1. FePdOCl3 (space group Pmn2_1): r²SCAN+U+rVV10 volume 19.6 Å³ per atom